DFT results

Calculations on a 2D form of Ga4TeSeS2 with DFT (r2SCAN) yield a lattice parameter a of 3.768 angstrom, a lattice parameter b of 6.502 angstrom and a geometric thickness (center to center of the outermost atoms) of 4.852 angstrom. With PET-MAD-S 1.6 (machine-learned potential), we obtain for Pt2GeSi (Pmc21, #26) a formation energy per atom of -0.57 eV atom⁻¹.